Calculated properties

ωB97M-V//ωB97X-D3(BJ) gives gaseous SiCl2(OPh) (name: dichloro(phenoxo)silicon) (remark: not checked against measurements) an AEA of 2.91 eV.

CCSD(T)//ωB97X-D3(BJ) gives gaseous Si(CF3)Cl3 (name: trichloro(trifluoromethyl)silane) an AEA of 0.81 eV.

PBE0-D3(BJ)//ωB97X-D3(BJ) gives gaseous BMe2(NSi2H6) (name: (disilylamino)dimethylborane) (remark: not checked against measurements; the ion is at best metastable) an AEA of -0.60 eV and an anion vertical detachment energy of 0.88 eV.

ωB97M-V//ωB97X-D3(BJ) predicts that gaseous GaMe3(OMe2) (name: (dimethyl ether)trimethylgallium) (remark: not checked against measurements; the ion is at best metastable; a dipole-bound anion wouldn't show in this basis) has an adiabatic EA with the anion optimized to a complex of weakly interacting fragments of -0.55 eV.

r2SCAN-D4//ωB97X-D3(BJ) gives gaseous VI4 (name: vanadium tetraiodide) (remark: not checked against measurements) an AEA of 3.73 eV.

ωB97M-V//ωB97X-D3(BJ) gives gaseous V (name: vanadium atom) (remark: not checked against measurements; a ground state's spin is unsure) an AEA of 0.45 eV.

PBE0-D3(BJ)//ωB97X-D3(BJ) gives gaseous ZrI2 (name: zirconium diiodide) (remark: not checked against measurements; a ground state's spin is unsure) an AEA of 1.49 eV.

PBE0-D3(BJ)//ωB97X-D3(BJ) gives gaseous Co(PF3)2 (name: bis(trifluorophosphine)cobalt) (remark: not checked against measurements; a ground state's spin is unsure) an AEA of 1.19 eV and an anion vertical detachment energy of 1.89 eV.

B2GP-PLYP-D3(BJ)//ωB97X-D3(BJ) predicts that gaseous TaO(OH)3 (name: trihydroxooxotantalum) (remark: not checked against measurements; the ion is at best metastable) has an AEA of -0.32 eV and an anion vertical detachment energy of 1.09 eV.

B2GP-PLYP-D3(BJ)//ωB97X-D3(BJ) predicts that gaseous BFBr2 (name: dibromofluoroborane) (remark: not checked against measurements) has an AEA of 0.47 eV and an anion vertical detachment energy of 1.93 eV.

r2SCAN-D4//ωB97X-D3(BJ) gives gaseous CHF2Br (name: bromodifluoromethane) (remark: not checked against measurements) an adiabatic EA with the anion optimized to a complex of weakly interacting fragments of 0.94 eV.

B2GP-PLYP-D3(BJ)//ωB97X-D3(BJ) predicts that gaseous SnHEt3 (name: triethylhydridotin) (remark: not checked against measurements; the ion is at best metastable) has an AEA of -0.73 eV and an anion vertical detachment energy of 0.68 eV.

r2SCAN-D4//ωB97X-D3(BJ) gives gaseous ClO (name: chlorine monoxide) (remark: this method's mean absolute error is over its lab check's limit) an AEA of 2.06 eV.

ωB97M-V//ωB97X-D3(BJ) predicts that gaseous H11Si6 (SMILES [SiH]1[SiH2][SiH2][SiH2][SiH2][SiH2]1) (remark: not checked against measurements) has an AEA of 2.48 eV.

r2SCAN-D4//ωB97X-D3(BJ) gives gaseous SbH2(tBu) (name: (tert-butyl)dihydridoantimony) (remark: not checked against measurements; the ion is at best metastable) an AEA of -0.36 eV and an anion vertical detachment energy of 0.71 eV.

ωB97M-V//ωB97X-D3(BJ) predicts that gaseous SnCl3(SMe2) (name: trichloro(dimethyl sulfide)tin) (remark: not checked against measurements) has an adiabatic EA with the anion optimized to a complex of weakly interacting fragments of 3.82 eV.

r2SCAN-D4//ωB97X-D3(BJ) predicts that gaseous ZrI3 (name: zirconium triiodide) (remark: not checked against measurements; a ground state's spin is unsure) has an AEA of 1.79 eV.

B2GP-PLYP-D3(BJ)//ωB97X-D3(BJ) gives gaseous NEt (name: ethylnitrene) an AEA of 0.20 eV.

ωB97M-V//ωB97X-D3(BJ) predicts that gaseous iBu (name: isobutyl radical) has an AEA of 0.07 eV.

CCSD(T)//ωB97X-D3(BJ) predicts that gaseous C2F5CN (name: pentafluoropropionitrile) (remark: not checked against measurements) has an adiabatic electron affinity EA_ad (pronounced bond stretching in the anion) of 0.27 eV and a VDE of the anion (substantial bond elongation) of 2.82 eV.

PBE0-D3(BJ)//ωB97X-D3(BJ) predicts that gaseous SiHFClBr (name: bromochlorofluorosilane) (remark: not checked against measurements) has an AEA of 0.62 eV and an anion vertical detachment energy of 2.71 eV.

ωB97M-V//ωB97X-D3(BJ) gives gaseous TiBr2 (name: titanium dibromide) (remark: not checked against measurements; a ground state's spin is unsure) an AEA of 1.41 eV and an anion vertical detachment energy of 1.58 eV.

B2GP-PLYP-D3(BJ)//ωB97X-D3(BJ) gives gaseous IrOBr (name: bromooxoiridium) (remark: not checked against measurements; a ground state's spin is unsure; spin-contaminated) an AEA of 2.42 eV and an anion vertical detachment energy of 2.72 eV.

ωB97M-V//ωB97X-D3(BJ) predicts that gaseous Fe (name: iron atom) (remark: not checked against measurements) has an AEA of 0.11 eV.

PBE0-D3(BJ)//ωB97X-D3(BJ) predicts that gaseous In(NHMe) (name: (methylamido)indium) (remark: not checked against measurements; more diffuse functions might bind the anion more) has an AEA of 0.18 eV and an anion vertical detachment energy of 0.17 eV.

r2SCAN-D4//ωB97X-D3(BJ) gives gaseous AlMe2(vinyl) (name: dimethyl(vinyl)aluminium) (remark: not checked against measurements; the ion is at best metastable) an AEA of 0.20 eV and an anion vertical detachment energy of 0.87 eV.

PBE0-D3(BJ)//ωB97X-D3(BJ) predicts that gaseous AlMeI2 (name: diiodo(methyl)aluminium) (remark: not checked against measurements) has an AEA of 1.29 eV and an anion vertical detachment energy of 2.22 eV.

PBE0-D3(BJ)//ωB97X-D3(BJ) gives gaseous Cl2 (name: chlorine) (remark: this method's mean absolute error is over its lab check's limit) an AEA of 2.54 eV.

CCSD(T)//ωB97X-D3(BJ) gives gaseous SnH3(iPr) (name: trihydrido(isopropyl)tin) (remark: not checked against measurements; the ion is at best metastable) an AEA of -0.55 eV and an anion vertical detachment energy of 0.88 eV.

B2GP-PLYP-D3(BJ)//ωB97X-D3(BJ) predicts that gaseous FeCp2 (name: bis(cyclopentadienyl)iron) (remark: not checked against measurements; the ion is at best metastable) has an AEA of -0.43 eV and an anion vertical detachment energy of 0.92 eV.

B2GP-PLYP-D3(BJ)//ωB97X-D3(BJ) gives gaseous Nb(NEt2)2 (name: bis(diethylamido)niobium) (remark: not checked against measurements; spin-contaminated) an AEA of 0.02 eV and an anion vertical detachment energy of 0.02 eV.

ωB97M-V//ωB97X-D3(BJ) gives gaseous CoH2Cl (name: chlorodihydridocobalt) (remark: not checked against measurements; unsure, as CCSD(T) disagrees; a ground state's spin is unsure; a species has a lower, rearranged form) an AEA of 3.43 eV.